When a neutral S vacancy defect (VS) (site 5 of 6) in Cd2 Hg3 S6 Zn1 [P3m1] (48-atom cell, μ_i = μ_i(pure element)) is calculated with vdW-DF-cx (remark: doubtful: it includes the strain energy of another functional's geometry), the E_form is 2.9 eV.
We ran hybrid DFT (HSE06) on Hg1 S4 Se1 Zn4 [Cm] and found that its calculated widest band gap in the vicinity of the Fermi level is 1.894 eV and its calculated energy gap between occupied and unoccupied states is 1.894 eV.
We ran hybrid DFT (HSE06) on Ba1 Cu2 Mg1 [P6₃/mmc] (remark: doubtful: it includes the strain energy of another functional's geometry) and found that its E_form is -0.1 eV atom⁻¹.
We ran TM on the Ag1 Zr4(110) surface [I4/m] (t_film = 5.0 Å) (remark: doubtful: it includes the strain energy of another functional's geometry) and found that its surface formation energy is 2.3 J/m².
We ran hybrid DFT (HSE06) on Mg2 Se3 Te1 Zn2 [Cm] and found that its calculated band gap is 2.4 eV.
When Al1 Au3 Pd4 [I4/mmm] is calculated with WC, the density of electronic states g(E) within roughly 0.2 eV on either side of the Fermi level is 0.202 states/eV per atom.
We ran DFT (LDA) on P substituting for Se (site 1 of 7) in Hf4SnS3Se7 [P3m1] (14.3% P) (remark: doubtful) and found that its total spin magnetic moment of the cell is 0.056 Bohr magnetons and its largest local spin magnetic moment μ_spin is 0.011 Bohr magnetons.
We ran DFT-PBEsol on a neutral Pt vacancy defect (VPt) (site 4 of 4) in Ga1 Mg2 Pt9 [P4/mmm] (24-atom cell, μ_i = μ_i(pure element)) and found that its E_form is 1.4 eV.
We ran vdW-DF-C09 on a neutral Hf vacancy defect (VHf) (site 2 of 2) in Hf3 Si1 [I4/mmm] (36-atom supercell) and found that its density of electronic states g(E) within roughly 0.4 eV on either side of the Fermi level is 0.860 states/eV per atom.
When the Cu2 Mo1 Ni1(110) surface [P4mm] (t_film = 3.7 Å) is calculated with DFT-PBEsol, the surface formation energy is 2.3 J/m².
We ran hybrid DFT (HSE06) on a neutral Ca vacancy defect (VCa) in Ba2 Ca1 O4 Sr1 [P2/m] (32-atom cell, μ_i = μ_i(pure element)) (remark: doubtful: it includes the strain energy of another functional's geometry) and found that its E_form is 8.2 eV.
When Cs1 O4 Rb3 Rh1 [Cm] is calculated with DFT (r2SCAN), the average volume per atom is 22 Å^3/atom.